Simulation summary

Formula & Case & Method & Remark & Result \\
\hline
(101) surface of α-cristobalite SiO2 with a single-silanol density of 4.9 nm⁻² & surface O atom (bonded to Si, and to P of the adsorbate; 0.4 Å below the adsorbate-free surface's top heavy atom) beside the adsorbed product of the step O-H* + P(NMe2)3 → O-P(NMe2)2* + HNMe2, adsorbed at an areal density of 0.61/nm² & PBEsol ΔSCF on r²SCAN+rVV10 geometries & its lab check passed, but had no case like this; the product may have lower forms & O 1s binding energy (referenced to the vacuum level of the adsorbate-free surface, calibrated to one measured line) 538.03 eV; EB(O 1s) − EB(substrate O 1s) 0.09 eV \\
(11-20) face of 4H-SiC, initially bare, after uptake of 7.5 Cl per square nanometre & reaction Cl(g) → Cl(surface), periodic surface cell, 1.07 nm² in area & RPBE//r²SCAN+rVV10 & r2SCAN+rVV10 missed its lab check on metals & average reaction energy from zero to this coverage -2.98 eV \\
amorphous In-Ga-Zn oxide (In:Ga:Zn = 3:2:1) & Ga atom (bonded to 6 O; to 5 O without the defect; 3.58 Å from the defect) at an O vacancy with one H 6.8 Å away (charge +1; as H on metal; the missing O was bonded to 2 In, 1 Ga and 1 Zn; the metals nearest to the vacant site are Zn at 1.9 Å, In at 1.9 Å, Ga at 2.3 Å, In at 2.5 Å and In at 3.4 Å) & r2SCAN meta-GGA & such values missed their lab check; a learned potential made the glass; includes a lasting rearrangement of the glass & C_Q(⁷¹Ga) -10.8 MHz; quadrupolar asymmetry parameter ηQ 0.72 \\
reaction Si3H8* → SiH3SiH2* + SiH3* on Si-terminated CoSi2(111) precovered with 3.4 (EtCp) per nm² & slab area 1.49 × 10⁻¹⁴ cm² per cell & rev-vdW-DF2 & this method missed its lab check on clean surfaces' barriers; the layer has a lower arrangement that the search missed; only an estimate, as no saddle converged; the clean surface's cell may differ in width; it binds differently on the clean surface & ETS(covered) − ETS(clean), both relative to the gas phase 2.41 eV \\